DFT results

Formula, Symmetry, Functional, Remark, Formation energy per atom [eV per atom]
Al3Mg3O2SSb3, #8, SevenNet-l3i5 (machine-learned potential), doubtful: the cell's symmetry or starting geometry may have kept it from a lower structure, -0.96